formula; space group; system; method; result
Ga3AlNiCe; No. 63; lattice fixed to that of CeNiAlSi3; GGA-PBEsol; "mean NN distance 2.497 Å; mean first-shell distance ⟨R⟩ for the Ga site 2.731 Å"
AuNCO; No. 148; lattice fixed to that of AgNCO; r2SCAN+D3(BJ); "mean NN distance 1.411 Å; average nearest-neighbor distance at the 2-coordinate Au site 2.062 Å"
VPdN2; I-42d; on the lattice of MnPdN2; r²SCAN; "mean NN distance 1.873 Å; average nearest-neighbor distance at the 4-coordinate V site 1.801 Å"
Nb2Ru3Sn2; R3m; +1.5% shear strain between [1-100] and [11-20]; HSE; "mean NN distance 2.650 Å; shortest Nb–neighbor distance in the first coordination shell 2.642 Å; longest Nb–neighbour distance in the first coordination sphere 3.079 Å"
Cd2Be4Se3Te3; P3m1; +2.4% biaxial strain in the (0001) plane, other dimensions held; HSE; "mean NN distance 2.410 Å; shortest Cd–neighbor distance in the first coordination shell 2.620 Å; longest Cd–neighbour distance in the first coordination sphere 2.804 Å"
Cu3Au-type Pt3V; -; (001)-plane biaxial strain: +3%, cell clamped out of plane; GGA-PBEsol; "mean NN distance 2.777 Å; shortest V–neighbor distance in the first coordination shell 2.777 Å; longest V–neighbour distance in the first coordination sphere 2.817 Å"
VAu4; C2/m; -2.4% biaxial strain in the (001) plane, other dimensions held; GGA-PBEsol; "mean NN distance 2.748 Å; shortest V–neighbor distance in the first coordination shell 2.756 Å; longest V–neighbour distance in the first coordination sphere 2.856 Å"
TaW3Mo4Ru4Pt4; Immm; -4.5% biaxial strain in the (001) plane, other dimensions held; r²SCAN; "mean NN distance 2.631 Å; shortest W–neighbor distance in the first coordination shell 2.614 Å; longest W–neighbour distance in the first coordination sphere 2.712 Å"
NiPd4Ru4; No. 139; lattice fixed to that of Fe4Pd4Ni; GGA-PBEsol; "mean NN distance 2.562 Å; average nearest-neighbor distance at the 12-coordinate Ru site 2.619 Å"
Bi2In8Ag; No. 12; (100)-plane biaxial strain: -3.6%, cell clamped out of plane; GGA-PBEsol; "mean NN distance 3.011 Å; shortest Bi–neighbor distance in the first coordination shell 3.161 Å; longest Bi–neighbour distance in the first coordination sphere 3.847 Å"
InAl3N2P2; Cmm2; on the lattice of InAl3N2As2; GGA-PBEsol; "mean NN distance 2.112 Å; average nearest-neighbor distance at the 4-coordinate P site 2.449 Å"
Ta3Hf2W3; Immm; on the lattice of Ta3Nb2W3; r²SCAN; "mean NN distance 2.737 Å; average nearest-neighbor distance at the 14-coordinate Hf site 3.045 Å"
NiCo2Ti3Si3; No. 8; (001)-plane biaxial strain: +1.5%, cell clamped out of plane; r²SCAN; "mean NN distance 2.386 Å; shortest Co–neighbor distance in the first coordination shell 2.339 Å; longest Co–neighbour distance in the first coordination sphere 2.601 Å"
wollastonite-type CaGeO3; -; (001)-plane biaxial strain: +2.4%, cell clamped out of plane; r²SCAN; "mean NN distance 1.873 Å; shortest Ge–neighbor distance in the first coordination shell 1.716 Å; longest Ge–neighbour distance in the first coordination sphere 1.812 Å"
V2O5; No. 55; +3% [010]/[001] shear strain; r²SCAN; "mean NN distance 1.692 Å; shortest O–neighbor distance in the first coordination shell 1.630 Å; longest O–neighbour distance in the first coordination sphere 1.811 Å"
SnNbSe4; -; sheet, biaxially strained in plane by +3%; r²SCAN; "mean NN distance 2.644 Å; vertical distance between the top and bottom atoms 3.000 Å; shortest Sn–neighbor distance in the first coordination shell 2.761 Å; longest Sn–neighbour distance in the first coordination sphere 2.820 Å"
Fe2Nb; No. 227; lattice fixed to that of LuFe2; GGA-PBEsol; "mean NN distance 2.621 Å; average nearest-neighbor distance at the 16-coordinate Nb site 2.938 Å"
GaZnMg4; No. 123; +3% strain along [100], no Poisson relaxation; r²SCAN; "mean NN distance 2.871 Å; shortest Zn–neighbor distance in the first coordination shell 2.855 Å; longest Zn–neighbour distance in the first coordination sphere 2.855 Å"
PbTe; No. 216; lattice fixed to that of HgTe; GGA-PBEsol; "mean NN distance 2.820 Å; average nearest-neighbor distance at the 4-coordinate Pb site 2.820 Å"
ordered Ag2In0.5Ga0.5; No. 63; (100)-plane biaxial strain: -1.5%, cell clamped out of plane; r²SCAN; "mean NN distance 2.758 Å; shortest Ga–neighbor distance in the first coordination shell 2.624 Å; longest Ga–neighbour distance in the first coordination sphere 2.897 Å"
SnCd3SeTe3; Amm2; +3% shear strain between [100] and [010]; HSE; "mean NN distance 2.810 Å; shortest Cd–neighbor distance in the first coordination shell 2.695 Å; longest Cd–neighbour distance in the first coordination sphere 2.987 Å"
BaMn2As2; I4/mmm; +2% biaxial strain in the (100) plane, other dimensions held; GGA-PBEsol; "mean NN distance 2.662 Å; shortest Ba–neighbor distance in the first coordination shell 3.439 Å; longest Ba–neighbour distance in the first coordination sphere 4.090 Å"
AlGeTaO6; P42nm; +3% uniaxial strain along [001], other dimensions held; HSE; "mean NN distance 1.924 Å; shortest Ge–neighbor distance in the first coordination shell 1.909 Å; longest Ge–neighbour distance in the first coordination sphere 1.927 Å"
V2Sr3O8; No. 5; (001)-plane biaxial strain: +1.6%, cell clamped out of plane; GGA-PBEsol; "mean NN distance 1.888 Å; shortest V–neighbor distance in the first coordination shell 1.697 Å; longest V–neighbour distance in the first coordination sphere 1.724 Å"
InPd4Co; No. 65; lattice fixed to that of AuPd4In; r²SCAN; "mean NN distance 2.742 Å; average nearest-neighbor distance at the 12-coordinate Co site 2.813 Å"
Ga3Co4Mn; No. 47; (100)-plane biaxial strain: +2.4%, cell clamped out of plane; GGA-PBEsol; "mean NN distance 2.487 Å; shortest Mn–neighbor distance in the first coordination shell 2.504 Å; longest Mn–neighbour distance in the first coordination sphere 2.881 Å"
6H-SiC; -; +5.4% [11-20]/[1-100] shear strain; HSE; "mean NN distance 1.864 Å; shortest Si–neighbor distance in the first coordination shell 1.863 Å; longest Si–neighbour distance in the first coordination sphere 1.902 Å"
Ag5FCl4; I4/mmm; on the lattice of Ag5FBr4; r²SCAN; "mean NN distance 2.636 Å; average nearest-neighbor distance at the 5-coordinate Cl site 2.785 Å"
Y2PN2; No. 139; lattice fixed to that of U2PN2; GGA-PBEsol; "mean NN distance 2.361 Å; average nearest-neighbor distance at the 4-coordinate Y site 2.189 Å"
Ba2CdWO6; Fm-3m; on the lattice of Ba2ZnWO6; GGA-PBEsol; "mean NN distance 2.112 Å; average nearest-neighbor distance at the 6-coordinate Cd site 2.154 Å"
Ag6GeSO8; No. 141; +1.5% [100]/[001] shear strain; r²SCAN; "mean NN distance 1.860 Å; shortest S–neighbor distance in the first coordination shell 1.481 Å; longest S–neighbour distance in the first coordination sphere 1.483 Å"
AuPt2; No. 227; lattice fixed to that of Pt2Cu; r²SCAN; "mean NN distance 2.728 Å; average nearest-neighbor distance at the 16-coordinate Au site 3.059 Å"